Simulation summary

formula; space group; case; functional; result
Mn₅Rh(101̄0) surface; P6̄2m; 15.1 Å film; LDA; computed energy band gap 0.0 eV
Rb₂LiAlF₆; P3̄m1; -; SevenNet-l3i5 (machine-learned potential); formation energy -3.2 eV/atom
Nb₂FeGa₃(101̄0) surface; P6₃/mmc; 4.4 Å film; PBEsol; net spin moment 0.2 Bohr magnetons per atom
RuCo₄Ag₃; P1; -; PBEsol+DMFT; computed energy band gap 0.0 eV